- gaseous InH2(OiPr)⁻, doublet, anion of: dihydrido(isopropoxo)indium: ωB97X-D3(BJ) shortest In–H bond length (central atom to ligand) 1.784 Å, longest center-to-ligand In–H distance 1.795 Å, R_In–O 2.102 Å, angle H-In-H 115 deg, minimum H-In-O angle 102 deg, largest hydrogen–indium–oxygen bond angle 104 deg